1. Pa2Ir6B (Fm-3m): r2SCAN meta-GGA mean net atomic charge of Pa from Bader analysis 1.87 e, mean net atomic charge of Ir from Bader analysis -0.65 e, mean net atomic charge of B from Bader analysis 0.16 e
2. Y$_{3}$As$_{2}$ (P$\bar{3}$m1): r²SCAN+rVV10 mean net atomic charge of Y from Bader analysis 1.33 e, mean net atomic charge of As from Bader analysis -2.00 e
3. LiLa(CN2)2 (P21/m): r2SCAN meta-GGA mean net atomic charge of Li from Bader analysis 0.89 e, mean net atomic charge of La from Bader analysis 2.18 e, mean net atomic charge of C from Bader analysis 1.72 e, mean net atomic charge of N from Bader analysis -1.63 e
4. Rb$_{2}$SrThSe$_{4}$ (P2/m): r²SCAN+rVV10 mean net atomic charge of Rb from Bader analysis 0.79 e, mean net atomic charge of Sr from Bader analysis 1.50 e, mean net atomic charge of Th from Bader analysis 2.26 e, mean net atomic charge of Se from Bader analysis -1.34 e